Simulation summary

At the HSE06 with spin–orbit coupling level, the As-on-Si defect in atomic layer 4 (site 1, next to 4 Si atoms) of the Si/amorphous Ti₀.₃₃Si₀.₆₇ junction, sample 3 shows a segregation energy from the bulk of -0.53 eV and a shift of the electron barrier of -1.06 eV. According to r2SCAN (VASP, relaxed), As substituting for Ge in plane 1 (site 2, 2 Ge and 2 Si neighbors) at the a-Ti₀.₅₀(Si,Ge)0.50/Si₀.₅Ge₀.₅ interface, sample 7 has a segregation energy from the bulk of -0.58 eV, a shift of the electron barrier of -0.439 eV and a volume added by the dopant of 0.715 Å³. At the HSE06 (VASP, unrelaxed) level, a substitutional aluminum impurity at the amorphous-Ti₀.₅₀Si₀.₅₀-on-Si contact (sample 23, atomic plane 1, Si site 1, first shell of 1 Ti and 4 Si) shows a segregation energy from the bulk of -1.13 eV and a shift of the electron barrier of 0.258 eV. At the HSE06 (VASP, unrelaxed, k points: 2) level, the Se dopant occupying Si site 2 in layer 4 of an amorphous Ti₀.₅₀(Si,Ge)0.50 contact to Si₀.₅Ge₀.₅ (2 Ge and 2 Si nearest neighbors, sample 13) shows a segregation energy from the bulk of -0.89 eV and a shift of the electron barrier of -0.960 eV. At the HSE06 with spin–orbit coupling level, the Sb-on-Si defect in atomic layer 4 (site 3, next to 4 Si atoms) of the Si/amorphous Ti₀.₅₀Si₀.₅₀ junction, sample 7 shows a segregation energy from the bulk of -0.46 eV and a shift of the electron barrier of -0.663 eV. According to HSE06 with spin–orbit coupling, B in a void of the film (site 1, with 3 Ti and 5 Ge as neighbours) at a contact of amorphous Ti0.50Ge0.50 on Ge, sample 2 has a segregation energy from the bulk of -0.02 eV and a shift of the electron barrier of 0.07 eV. At the r2SCAN (VASP, relaxed, k points: 4) level, B substituting for Si in atomic layer 1 (site 1, coordinated by 1 Ti, 1 Ge and 3 Si) in sample 18 of an amorphous Ti₀.₅₀(Si,Ge)0.50 contact on Si₀.₅Ge₀.₅ shows a segregation energy from the bulk of -0.68 eV, a shift of the electron barrier of 0.160 eV and a volume added by the dopant of -8.78 Å³. According to HSE06 with spin–orbit coupling, a substitutional boron impurity at the amorphous-Ti₀.₅₀Si₀.₅₀-on-Si contact (sample 13, atomic plane 1, Si site 1, first shell of 2 Ti and 3 Si) has a segregation energy from the bulk of -0.36 eV and a shift of the electron barrier of 0.056 eV. According to HSE06 with spin–orbit coupling, the B-on-Si defect in atomic layer 4 (site 2, next to 4 Si atoms) of the Si/amorphous Hf₀.₅₀Si₀.₅₀ junction, sample 1 has a segregation energy from the bulk of -0.66 eV and a shift of the electron barrier of 0.968 eV. According to r2SCAN (our DFT code, on VASP's structure), the As-on-Si defect in atomic layer 2 (site 4, next to 4 Si atoms) of the Si/amorphous Pt₀.₅₀Si₀.₅₀ junction, sample 2 has a segregation energy from the bulk of -0.98 eV and a shift of the electron barrier of -0.396 eV. According to HSE06 with spin–orbit coupling, the Sn-on-Si defect in atomic layer 3 (site 1, next to 4 Si atoms) of the Si/amorphous Ti₀.₅₀Si₀.₅₀ junction, sample 17 has a segregation energy from the bulk of 0.25 eV and a shift of the electron barrier of 0.025 eV. At the HSE06 with spin–orbit coupling level, the P-for-Si substitution on the amorphous side of the Ti₀.₅₀(Si,Ge)0.50/Si₀.₅Ge₀.₅ junction (sample 15, site 2, local environment: 1 Ti, 2 Ge, 2 Si) shows a segregation energy from the bulk of -0.83 eV and a shift of the electron barrier of -0.142 eV. According to HSE06 with spin–orbit coupling, P for Si in plane 2 (site 2, with 4 Si as neighbours) at a contact of amorphous Ni0.50Si0.50 on Si, sample 2 has a segregation energy from the bulk of -0.79 eV and a shift of the electron barrier of -0.450 eV. At the HSE06 (VASP, unrelaxed, spin orbit: False) level, Sb for Ge in plane 4 (site 3, with 1 Ge and 3 Si as neighbours) at a contact of amorphous Ti0.50(Si,Ge)0.50 on Si0.5Ge0.5, sample 6 shows a segregation energy from the bulk of -0.49 eV and a shift of the electron barrier of -0.773 eV. At the HSE06 with spin–orbit coupling level, the Sn-on-Si defect in atomic layer 1 (site 1, next to 4 Si atoms) of the Si/amorphous Pt₀.₅₀Si₀.₅₀ junction, sample 1 shows a segregation energy from the bulk of -0.17 eV and a shift of the electron barrier of -0.056 eV. According to HSE06 (VASP, unrelaxed, k points: 2, spin orbit: False), the Sn-on-Si defect in atomic layer 4 (site 1, next to 4 Si atoms) of the Si/amorphous Mo₀.₃₃Si₀.₆₇ junction, sample 3 has a segregation energy from the bulk of 0.28 eV and a shift of the electron barrier of -0.014 eV. At the r2SCAN (VASP, unrelaxed, k points: 6) level, P for Si in plane 5 (site 1, with 4 Si as neighbours) at a contact of amorphous Ti0.50Si0.50 on Si, sample 17 shows a segregation energy from the bulk of -0.36 eV and a shift of the electron barrier of -0.831 eV. According to r2SCAN (VASP, relaxed), the Ga-doped a-Ti₀.₅₀Si₀.₅₀/Si contact (wide sample 3, dopant on Si site 6 in plane 2, coordination: 2 Ti + 4 Si) has a segregation energy from the bulk of -1.00 eV, a shift of the electron barrier of 0.057 eV and a volume added by the dopant of 5.39 Å³. At the HSE06 with spin–orbit coupling level, Al for Ge in plane 1 (site 7, with 3 Ti, 2 Ge and 1 Si as neighbours) at a contact of amorphous Ti0.50(Si,Ge)0.50 on Si0.5Ge0.5, wide sample 3 shows a segregation energy from the bulk of -0.99 eV and a shift of the electron barrier of 0.069 eV. At the HSE06 with spin–orbit coupling level, the Ge-site In impurity in the amorphous overlayer of Ti₀.₃₃(Si,Ge)0.67/Si₀.₅Ge₀.₅ contact sample #3 (site #6, neighbors Ti ×3, Ge ×1, Si ×2) shows a segregation energy from the bulk of -0.98 eV and a shift of the electron barrier of 0.031 eV. At the r2SCAN (VASP, unrelaxed) level, As for Ge in plane 3 (site 1, with 4 Ge as neighbours) at a contact of amorphous Ti0.50Ge0.50 on Ge, sample 2 shows a segregation energy from the bulk of -0.41 eV and a shift of the electron barrier of -0.516 eV. According to HSE06 with spin–orbit coupling, S for Si in plane 3 (site 3, with 4 Si as neighbours) at a contact of amorphous Ti0.50(Si,Ge)0.50 on Si0.5Ge0.5, wide sample 6 has a segregation energy from the bulk of -0.97 eV and a shift of the electron barrier of -0.398 eV. According to HSE06 with spin–orbit coupling, the In-on-Si defect in atomic layer 3 (site 4, next to 4 Si atoms) of the Si/amorphous Ti₀.₆₂Si₀.₃₈ junction, sample 2 has a segregation energy from the bulk of -1.17 eV and a shift of the electron barrier of 0.263 eV. At the r2SCAN (VASP, relaxed, k points: 6) level, Ga substituting for Ge in plane 5 (site 3, 1 Ge and 3 Si neighbors) at the a-Ti₀.₅₀(Si,Ge)0.50/Si₀.₅Ge₀.₅ interface, sample 4 shows a segregation energy from the bulk of -0.26 eV, a shift of the electron barrier of 0.701 eV and a volume added by the dopant of -1.63 Å³. According to r2SCAN (our DFT code, on VASP's structure, spin orbit: False), the Sn dopant occupying Si site 1 in layer 3 of an amorphous Ti₀.₅₀(Si,Ge)0.50 contact to Si₀.₅Ge₀.₅ (1 Ge and 3 Si nearest neighbors, sample 13) has a segregation energy from the bulk of 0.05 eV and a shift of the electron barrier of 0.059 eV. At the r2SCAN (our DFT code, unrelaxed) level, sample 3 of the Si/amorphous Ti₀.₅₀Si₀.₅₀ junction with Si replaced by C at site 2 of the film (neighbour shell of 4 Ti and 4 Si) shows a segregation energy from the bulk of 0.14 eV and a shift of the electron barrier of 0.02 eV. At the HSE06 (our DFT code, unrelaxed, k points: 2) level, sample 1 of the Si/amorphous Co₀.₅₀Si₀.₅₀ junction with Si replaced by P at site 2 of the film (neighbour shell of 4 Co and 2 Si) shows a segregation energy from the bulk of -0.14 eV and a shift of the electron barrier of -0.05 eV. At the HSE06 with spin–orbit coupling level, sample 2 of the Ge/amorphous Ti₀.₅₀Ge₀.₅₀ junction with Ge replaced by S at site 7 of the film (neighbour shell of 4 Ti and 1 Ge) shows a segregation energy from the bulk of -3.32 eV and a shift of the electron barrier of -0.023 eV. According to HSE06 with spin–orbit coupling, S for Si in plane 3 (site 2, with 4 Si as neighbours) at a contact of amorphous Ti0.50Si0.50 on Si, sample 21 has a segregation energy from the bulk of -1.72 eV and a shift of the electron barrier of -0.645 eV. According to r2SCAN (VASP, unrelaxed, k points: 8, spin orbit: False), the Sb-on-Si defect in atomic layer 3 (site 1, next to 4 Si atoms) of the Si/amorphous Ni₀.₅₀Si₀.₅₀ junction, sample 3 has a segregation energy from the bulk of -0.52 eV and a shift of the electron barrier of -0.869 eV.